DFT results

[DFT (r2SCAN)] pre-perovskite PbTiO3 (No. 87), titanium-site vanadium, 25% V substitution: total magnetization of the cell = 1 Bohr magnetons, maximum atom-resolved spin moment = 0.985 Bohr magnetons